Computed values

rVV10 gives a neutral S vacancy (site 2 of 3) in Pt4S3Te5 [P3m1] (36-atom cell, from the pure elements) a ΔE_f of 1.51 eV.
HLE17 predicts that the (100) facet of Ba2CaS3 (barium calcium sulfide) [Immm, no. 71] (8.6 Å thick layer) has a CBM depth below vacuum of 1.97 eV.
vdW-DF3-opt2 predicts that the (11-20) Ga3AlN2P2 surface [R3m, no. 160] (8.8 Å thick layer) has a CBM depth below vacuum of 4.85 eV.
MACE-MPA-0 (machine-learned potential) predicts that a neutral Cu vacancy (site 4 of 4) in Pt3Cu7 [P-1] (30-atom cell, Pt-rich) has a ΔE_f of 1.05 eV.
SOGGA gives the (010) surface of IrPTe [Pmn21] (14.7 Å film) a WF of 4.73 eV.
r2SCAN meta-GGA predicts that the (001) facet of Mg4VO5 (magnesium vanadium oxide) [I4/m, no. 87] (4.2 Å thick layer) (remark: not the ground state) has a largest on-site spin moment of 2.384 μ_B.
r2SCAN meta-GGA predicts that Nb at the Hf position in Sr2HfSnO6 (strontium hafnium tin oxide) [P21/c, no. 14] (sublattice concentration 1/4) has an a-axis length of 5.736 angstrom, a unit-cell parameter b of 5.754 angstrom, a c of 9.957 angstrom, a doped-site bond distance d_avg, averaged over the 6 nearest neighbours of 2.061 angstrom and a ΔV/V (per-atom volumes) of -0.267 %.
BEEF-vdW predicts that the (100) facet of Pt-Ni-Al compound PtNi3Al4 [I4/mmm, no. 139] (6.2 Å thick layer) (remark: doubtful: it includes the strain energy of another functional's geometry) has a surface energy of 1.50 J/m^2.
PET-MAD-S 1.6 (machine-learned potential) gives the Ca-Al-Ga compound Ca2Al3Ga5 [C222, no. 21] a bulk elastic modulus of 59 GPa.
HSE06 hybrid DFT gives a neutral H vacancy in CaZnPH [R-3m, no. 166] (supercell of 32 atoms) (remark: doubtful) a calculated widest DOS gap near the Fermi level E_F of 0.574 eV.
r²SCAN+SOC predicts that a neutral Pd vacancy in RuPt6Pd [P4/mmm] (32-atom cell) has a mean density of states in a window of roughly ±0.4 eV centred on E_F of 1.292 states/eV per atom.
HSE06 hybrid DFT predicts that NaBe4As3 (sodium beryllium arsenide) [P4/mmm, no. 123] has a calculated widest DOS gap near the Fermi level E_F of 0.757 eV and a calculated highest occupied to lowest unoccupied eigenvalue gap of 0.757 eV.
MS-PBEl gives ZrReSe4 (zirconium rhenium selenide) [C2/m, no. 12] a mean density of states in a window of roughly ±0.4 eV centred on E_F of 0.463 states/eV per atom.
PET-OMat-S (machine-learned potential) predicts that S substituting for P (next to 6 Nb) in Ta3Nb5As3P5 [P1] (1 in 10) has a substitutional energy of -0.12 eV.
DFT (PBEsol) gives neutral Ag on the Se site (3-fold site) in a sheet of AgBSe2 (supercell of 32 atoms) (remark: doubtful) an ionization energy of 4.36 eV.
r2SCAN meta-GGA gives Si at the Ge position in Zr5TaGe4 (zirconium tantalum germanide) [P4/m, no. 83] (sublattice concentration 1/12) an a-axis length of 7.074 angstrom, a c of 3.769 angstrom, a doped-site bond distance d_avg, averaged over the 9 nearest neighbours of 2.764 angstrom and a ΔV/V (per-atom volumes) of -0.339 %.
DFT (PBEsol) predicts that the (100) facet of CdHg2S3 (cadmium mercury sulfide) [Imm2, no. 44] (10.4 Å thick layer) has a calculated electronic band gap of 0.81 eV.
DFT (PBEsol) gives a neutral Cr-on-Pt antisite in CrPt [P4/mmm] (32-atom cell) (remark: not the ground state) a mean density of states in a window of roughly ±0.4 eV centred on E_F of 1.124 states/eV per atom, a spin polarization near the Fermi level of 14.05 %, a total spin moment m_s of the cell of 6.642 μ_B and a largest on-site spin moment of 0.862 μ_B.
DFT-LDA predicts that the (100) Ba4PI5 surface [C2/m, no. 12] (10.1 Å thick layer) (remark: doubtful: it includes the strain energy of another functional's geometry) has a surface energy of 0.12 J/m^2.
GAM predicts that a neutral vanadium vacancy (site 1 of 2) in V2Mn4GeSi [P4/mmm, no. 123] (supercell of 32 atoms) (remark: doubtful) has a mean density of states in a window of roughly ±0.4 eV centred on E_F of 0.658 states/eV per atom, a spin polarization near the Fermi level of -39.90 %, a total spin moment m_s of the cell of 13.04 μ_B and a largest on-site spin moment of 2.003 μ_B.
r2SCAN meta-GGA gives the (11-20) surface of Mn2AsSb [P-6m2] (7.5 Å film) a mean NN distance of 2.576 angstrom, a separation of the film's two opposite outermost atomic planes of 6.486 angstrom and a shortest interatomic contact of 2.516 angstrom.
DFT-LDA gives As at the Se position in GaPSe4 [P-42c, no. 112] (sublattice concentration 1/32) a calculated widest DOS gap near the Fermi level E_F of 0.892 eV and a calculated highest occupied to lowest unoccupied eigenvalue gap of 0.148 eV.
r²SCAN+rVV10 predicts that Sn at the Ge position (site 1 of 2) in Ge3Te4 [R-3m, no. 166] (sublattice concentration 1/12) has a mean density of states in a window of roughly ±0.4 eV centred on E_F of 0.501 states/eV per atom.
vdW-DF3-opt1 gives Sc substituting for As in Ag3AsO4 [P-43n] (1 in 4) a mean density of states in a window of roughly ±0.4 eV centred on E_F of 0.416 states/eV per atom.
rVV10 gives a two-dimensional (2D) nanosheet of NbVS5 (niobium vanadium sulfide) [P21/m, no. 11] (2-layer) a WF of 5.01 eV.
SCAN0 gives Ir2As2TeSe [P21] a median energy of optical excitations of 5.577 eV.
r2SCAN meta-GGA predicts that the (100) facet of Hf-In compound Hf2In5 [P4/mbm, no. 127] (5.1 Å thick layer) has a mean density of states in a window of roughly ±0.2 eV centred on E_F of 0.658 states/eV per atom.
r2SCAN meta-GGA gives the (100) facet of ZrNb2C2 (zirconium niobium carbide) [Immm, no. 71] (4.8 Å thick layer) a WF of 3.43 eV.
HISS predicts that the Rh-Ni-Zn-In compound Rh4NiZnIn2 [P4/mmm, no. 123] has a mean density of states in a window of roughly ±0.4 eV centred on E_F of 0.226 states/eV per atom, a spin polarization near the Fermi level of -18.86 % and a largest on-site spin moment of 1.460 μ_B.
HSE06 hybrid DFT predicts that TlInBr3 (thallium indium bromide) [R3, no. 146] has a calculated widest DOS gap near the Fermi level E_F of 2.329 eV and a calculated highest occupied to lowest unoccupied eigenvalue gap of 2.329 eV.
r2SCAN meta-GGA predicts that the (100) SrAu2SiSe4 surface [I222, no. 23] (13.1 Å thick layer) has an ionization energy of 5.72 eV.
HSE06 hybrid DFT predicts that W at the Sc position in Sc-Ni-Zn compound ScNiZn4 [Pmma, no. 51] (sublattice concentration 1/4) has a mean density of states in a window of roughly ±0.4 eV centred on E_F of 0.315 states/eV per atom.